Calculated properties

When AgInSnTe<sub>2</sub>Se<sub>2</sub> (P1) is calculated with optB88-vdW (remark: doubtful: it includes the strain energy of another functional's geometry), the ΔH<sub>mix</sub> relative to AgInSnTe<sub>4</sub> (I-4) and AgInSnSe<sub>4</sub> (I-4) is 4.958 meV/atom.